First-principles data

We ran HSE06 on a (010)-oriented orthorhombic ordered Ge₀.₅Si₀.₅O₂ surface (space group Cmmm) (6.1 Å film) and found that its calculated band gap is 4.6 eV.

When the (110) surface of NiAlGe (space group F-43m) (9.9 Å film) is calculated with MACE-MPA-0 (machine-learned potential), the surface energy is 1.2 J/m2.

When a neutral arsenic-site vacancy (site 2 of 3) in monoclinic In₂Ga₄As₅Sb (space group C2) (24-atom cell, from the pure elements) is calculated with r²SCAN, the defect formation energy is 2.9 eV.

When a substitutional zirconium impurity at the scandium site in cubic YScAl₄ (space group F-43m) (1 in 8) is calculated with r²SCAN (remark: doubtful), the substitution energy is -0.2 eV.

We ran HSEsol on the (11-20) surface of TiNb3C3 (space group R3m) (7.7 Å film) and found that its calculated band gap is 0.0 eV.

We ran HSE06 on a (101) slab of tetragonal CuSO₄ (copper sulphate) (space group P-42c) (3.9 Å film) (remark: doubtful: it includes the strain energy of another functional's geometry) and found that its surface energy is 0.1 J/m2.

When the (10-10) surface of CuPd6AuSn4 (space group P-3m1) (3.9 Å film) is calculated with HSE06, the work function is 4.5 eV.

When monoclinic Sc₆Sb₅Se (space group C2/m) is calculated with PET-OMAD-S (machine-learned potential) (remark: without LO-TO splitting), the top optical phonon is 245 cm-1.

We ran PBEsol on a substitutional sodium impurity at the platinum site (site 3 of 3) in tetragonal Pt₃Al (space group P4/mbm) (4.17% Na) and found that its density of states within about 0.4 eV of the Fermi level is 0.488 states/eV per atom.

We ran r²SCAN on a (100) film of BaPdInSn₂ (about 10 Å thick (on the ordered crystal's own axes), with Al for the outermost In) and found that its work function is 3.6 eV.

When monoclinic AlB₇N₄P₄ (space group Cm) is calculated with r²SCAN+D3(BJ), the volume is 11 Å³/atom.

We ran PBEsol on a substitutional bismuth impurity at the sulfur site in tetragonal SrCuSF (space group P4/nmm) (1 in 8) and found that its substitution energy is 3.1 eV.